DFT results

TiSn3S7Te in P3m1, +1.2% uniaxial strain along [11-20]
functional: r²SCAN+rVV10
strain energy: 0.897 meV/atom
σ_uniaxial (tensile > 0): 1.178 GPa

Mn2CoPdNi2 in P4/mmm, under 4 GPa
functional: PBEsol+DMFT
calculated energy gap: 0.0 eV

SrCaAu2In8 in Pmm2
functional: r²SCAN
volume: 26 A^3/atom

Ga2Al4As5P in P3m1
functional: HSE06
volume: 22 A^3/atom

Pb3Sb2O8 in C2/m, under biaxial strain of -3% in the (001) plane
functional: r²SCAN+rVV10
lattice parameter a: 10.66 Å
lattice parameter b: 6.269 Å
length of lattice vector c: 7.962 Å
density: 8.106 g cm⁻³
average nearest-neighbor distance: 2.023 Å
d_min(Sb–first shell): 1.899 Å
experiment: unstrained Pb3Sb2O8 (monimolite, Fd-3m): density = 6.58 g/cm³ (293 K)

ZrTi2Pt2NiGe3 in P1, P1 ordering, 50% unlike pairs
functional: r²SCAN
volume: 17 A^3/atom

L12-ordered Fe3Pt, +4.5% uniaxial deformation along [110]
functional: LDA
magnetic moment: 2.1 μB per atom
experiment: unstrained Fe3Pt (Cu3Au (L1_2) type, ordered, Pm-3m): saturation moment per atom = 2.2 μB (extrapolated to 0 K, magnetization)

RhPt2Cu4Ni in I4/mmm, under biaxial strain of -0.5% in the (001) plane
functional: PBEsol+SOC
DOS near E_F (about ±0.2 eV): 1.346 states/eV per atom

HfMnRhFe in F-43m
functional: PBEsol
volume: 14 A^3/atom

LaMn2GeSi in I4mm, no spin
functional: WC
DOS near E_F (about ±0.4 eV): 1.361 states/eV per atom

Fe12Si5 in R32
functional: r²SCAN
magnetic moment: 1.6 μB per atom

ordered Nb0.75Ta0.25Co in P4/mmm
functional: MACE-MPA-0 (machine-learned potential)
remark: doubtful: it relaxed to a cell whose proportions differ from the given one's by over 8%
formation energy from the elements: 0.0 eV/atom

Mg2Pb5S5Se2 in Cm, -2% uniaxial deformation along [010]
functional: WC
calculated minimum direct energy gap: 0.791 eV

Ta4Mn in I4/m, cell parameters taken from Ta4Mo
functional: PBEsol
calculated energy gap: 0.0 eV

Hf4InBi in Cmmm
functional: r²SCAN+rVV10
DOS near E_F (about ±0.2 eV): 0.511 states/eV per atom

MgZn5S4Se2 in P3m1, under 1 GPa
functional: AK13
average electron effective mass: 0.30 mₑ